Calculations on a Ca-on-Al substitution next to a Zn-on-Al substitution (CaAl–ZnAl) in alpha-aluminum(III) oxide in R-3c (charge -1, spin 1/2, about C1 symmetry, nucleus: Al with 6 O at 1.85 to 1.98 Å, 1.85 Å from the atom with the most spin) with r2SCAN on HSE06 geometries yield a ²⁷Al quadrupolar coupling constant of -2.31 MHz and a net unpaired spin inside the atomic Voronoi polyhedron of -0.004 electrons.
With DD-PBE0 on HSE06 geometries, we obtain for Sc on Al's site next to interstitial N in wurtzite AlN in P63mc (charge +1, spin 1, about Cs symmetry, nucleus: Al with 4 N at 1.84 to 1.91 Å, 2.6 Å from the atom with the most spin, mean of 2 alike) a ²⁷Al quadrupolar coupling constant of 13.6 MHz and a net unpaired spin inside the atomic Voronoi polyhedron of 0.032 electrons.